| Formula | Symmetry | Functional | Remark | Result |
|---|---|---|---|---|
| Sc6Co3As2P | C2 | r²SCAN | - | aggregate shear-wave velocity VS 3.430 km s⁻¹; elastic Debye temperature θD 441.9 K |
| Hf2Mg3N6Zr | C2/m | LDA | doubtful: it includes the strain energy of another functional's geometry | enthalpy of mixing ΔH_mix from the R-3m end members MgHfN2 and MgZrN2 0.309 meV per atom |